DFT results

Crystal  Symmetry  Case  Functional  Remark  Result  lab value
Mn2NiAuSb2  R3m, #160  (0001) plane strained biaxially by +1%  vdW-DF-cx  -  net moment 1.50 μB per atom  -
ZrTiO4  Cmmm  +1.2% biaxial strain in the (001) plane  rigid-ion Morse (force field)  -  energy relative to the unstrained cell 4.740 meV/atom; mean in-plane stress, positive in tension 5.354 GPa  -
Bi2TaNbO8  Pm, #6  -1.5% [100] uniaxial strain  PBE0@PBE  -  theoretical band gap 4.12 eV  -
fluorite-type CoSi2  Fm-3m  -  LDA  without LO-TO splitting  top optical phonon 348 cm⁻¹  -
ordered InSe0.5S0.5  Pmn21, #31  at 6 GPa  RPBE+D3  -  theoretical smallest direct gap 1.290 eV  -
3C-SiC  F-43m  -  Tersoff (force field)  -  energy relative to the P3m1 structure -28.50 meV/atom  -
ReWS2Se2  P-6m2  +1% uniaxial strain along [1-100]  PBE+D3(BJ)  -  volume 18.2 Å³ per atom  -
CuSnO2  P4mm  -  PBE+D3(BJ)  -  energy of formation -0.82 eV per atom  -
Ti4CN3  C2/m  +1% biaxial strain in the (010) plane  MACE-MPA-0 (machine-learned potential)  -  energy relative to the unstrained cell 3.355 meV/atom; mean in-plane stress, positive in tension 5.476 GPa  -
calcite-type scandium borate  R-3c, #167  -  PBE  -  lattice constant a 4.792 Å; lattice constant c 15.46 Å; density 3.363 g/cm³; mean distance to the nearest neighbour 1.538 Å  a = 4.75, c = 15.27 Å (calcite type), density 3.47 g/cm³ (calcite, X-ray)
InAlPBi  Pm, #6  -  PET-OMAD-S+D3(BJ) (machine-learned potential)  -  lowest optical phonon at the zone centre (negative if imaginary) 20.76 cm⁻¹  -
KAgO  I4/mmm, #139  shear strain of +4.5% between the [110] and [001] directions  PBEsol  -  theoretical smallest direct gap 1.679 eV  -
ordered Mg0.2Zn0.8O  C2/m, #12  (001) plane strained biaxially by -1.5%  PBEsol  -  energy relative to the unstrained cell 3.964 meV/atom; mean in-plane stress, positive in tension -4.503 GPa  -
VGeO4  Cmmm, #65  -  PET-OMat-S (machine-learned potential)  -  shear modulus (Hill average) 118.4 GPa; Young's modulus (Hill average) 299.8 GPa; Poisson's ratio (Hill average) 0.266; longitudinal speed of sound in a polycrystal 8.472 km/s; transverse speed of sound in a polycrystal 4.786 km/s; elastic Debye temperature 734.7 K  -
CdZnSi2O6  R3, #146  +3% [1-100] uniaxial strain, lateral dimensions fixed  AM05  -  theoretical smallest direct gap 3.000 eV  -
rock-salt NbC  Fm-3m  -  PBEsol  -  density 7.938 g/cm³; mean distance to the nearest neighbour 2.222 Å; lattice constant a 4.444 Å; mean distance from the Nb site to its 6 nearest neighbours 2.222 Å  density 7.6 g/cm³ (rock-salt), a = 4.47 Å (face centered cubic)